DFT results

With r2SCAN meta-GGA, we obtain for ruthenium atom replacing rhodium at the Σ3 [1-10](111) symmetric tilt grain boundary in RhAl of CsCl type (one impurity atom per 0.61 nm²) (remark: not checked against measurements) a minimum segregation energy over all sites, relative to a substitutional site in bulk RhAl (negative if bound) of 0.28 eV.